Computed values

We ran r2SCAN on a (010)-oriented monoclinic AgGe₂As₃ surface [Cc] (film 12.2 angstroms in thickness) and found that its average nearest-neighbor distance ⟨dNN⟩ is 2.421 Å, its vertical distance between the film's topmost and bottommost nuclei is 10.23 Å and its shortest interatomic distance d_min is 2.348 Å.
When a (110)-oriented tetragonal MoRh₃Al₂ surface [P4/mmm] (film 6.1 angstroms in thickness) is calculated with r2SCAN+rVV10, the surface energy per unit area is 2.7 J/m^2.
We ran SOGGA on K2VFCl4 [P4/mmm] and found that its density of states within about 0.4 eV of the Fermi energy is 0.418 states/eV per atom, its spin polarization near the Fermi level is 100 % and its maximum site-projected spin moment is 1.832 Bohr magnetons.
When a neutral oxygen vacancy defect (Vac_O) in rhombohedral KLi₆IrO₆ [R3̄m] (28-atom host supercell) is calculated with PBEsol, the density of states within about 0.4 eV of the Fermi energy is 0.321 states/eV per atom, the spin polarization near the Fermi level is -73.14 %, the net spin magnetization integrated over the cell is 4 Bohr magnetons and the maximum site-projected spin moment is 1.095 Bohr magnetons.
We ran PBEsol on a neutral Al interstitial in Mg3Al2Se6 [R3] (33-atom cell) (remark: doubtful) and found that its net spin magnetization integrated over the cell is 0.334 Bohr magnetons and its maximum site-projected spin moment is 0.046 Bohr magnetons.
We ran AM05 on tetragonal MgTl₂SiSe₄ [I4̄2m] and found that its lowest Γ-point phonon frequency excluding acoustic modes (imaginary reported as negative) is 19.98 cm⁻¹.
We ran PET-OMat-S (machine-learned potential) on trigonal Hf₂PdNi₃Al₂ [P3m1] (remark: without LO-TO splitting) and found that its highest Γ-point phonon frequency is 343 cm⁻¹.
When a (0001)-oriented rhombohedral Ti₃Mo₂ surface [R3̄m] (film 18.3 angstroms in thickness) is calculated with MACE-MPA-0 (machine-learned potential), the surface energy per unit area is 2.1 J/m^2.
When Ta4GaTe3SeS4 [R3m] is calculated with PET-MAD-S 1.6 (machine-learned potential), the heat of formation is -0.9 eV per atom.
When the (0001) surface of Mg4PdZn2 [R-3m] (21.6 Å film) is calculated with BEEF-vdW, the density of states within about 0.2 eV of the Fermi energy is 0.369 states/eV per atom.
When a 2D sheet of monoclinic NpSe₃ [P2₁/m] (1-layer slab) is calculated with rVV10, the cleavage energy is 0.4 J/m^2.
We ran PBEsol on an arsenic substitutional on aluminum (As_Al) (next to 3 C) in rhombohedral Al₆C₃N₂ [R3̄m] (site fraction 1/18) (remark: doubtful: the moment doesn't fit the electron count, so bands are partly filled on this k-mesh) and found that its calculated width of the largest electronic gap close to EF is 1.651 eV and its calculated E_gap (HOMO-LUMO) is 0.000 eV.
We ran HSEsol on a (110) film of Mg2AuAg (about 9 Å thick) and found that its density of states within about 0.2 eV of the Fermi energy is 0.292 states/eV per atom.
We ran LDA on a (010)-oriented orthorhombic KLi₂As surface [Pmmn] (film 9.9 angstroms in thickness) and found that its calculated band gap Eg is 0.9 eV.
When orthorhombic KCuS [Pnma] is calculated with r2SCAN+D3(BJ)-ATM (remark: doubtful), the hole effective mass mh* harmonically averaged over directions is 0.973 m0.
We ran PET-OMat-S (machine-learned potential) on a neutral zirconium self-interstitial (Zrᵢ) in hexagonal MgZr₃C₂ [P6₃/mmc] (pure-element reservoirs, 36-atom supercell) and found that its E_form is 1.3 eV.